Calculated properties

GdCu4In in F-43m, neutral In vacancy, 24-atom cell | PBEsol+SOC (remark: doubtful) | total spin moment per cell: 28.65 μ_B | maximum site-projected spin moment: 6.782 μ_B | largest magnitude of the atomic orbital moment μL: 0.044 μ_B
ZnMoF6, Nb substituting for Mo in a sheet, 1 in 4 | r2SCAN+rVV10 | total spin moment per cell: 7 μ_B | maximum site-projected spin moment: 1.576 μ_B
Al1 H5 K2 in P4/mmm, Pb atom occupying an Al lattice site (Pb(Al)), 1 in every 4 substituted | r2SCAN+rVV10 (remark: doubtful: the moment doesn't fit the electron count, so bands are partly filled on this k-mesh) | total spin moment per cell: 0.852 μ_B | maximum site-projected spin moment: 0.095 μ_B
RhTeBr, neutral Te vacancy in a sheet, 36-atom cell | DFT-PBEsol (remark: doubtful: the moment doesn't fit the electron count, so bands are partly filled on this k-mesh) | total spin moment per cell: 0.998 μ_B | maximum site-projected spin moment: 0.285 μ_B
N2 Sb1 U2 in I4/mmm, neutral N vacancy (V(N)), 25 atoms/cell | hybrid DFT (HSE06) | total spin moment per cell: 18.01 μ_B | maximum site-projected spin moment: 1.568 μ_B
BaRhBiO6 in P312, neutral O interstitial, 27-atom cell | DFT-PBEsol | total spin moment per cell: 6 μ_B | maximum site-projected spin moment: 0.877 μ_B
Al8 Cu7 Ir1 O16 in P2/m, pair in the far arrangement | Hartree-Fock | total spin moment per cell: 4 μ_B
Ba6 N6 O1 Os2 in R-3, neutral O self-interstitial (O(i)), 30 atoms/cell | hybrid DFT (HSE06) | total spin moment per cell: 4 μ_B | maximum site-projected spin moment: 0.433 μ_B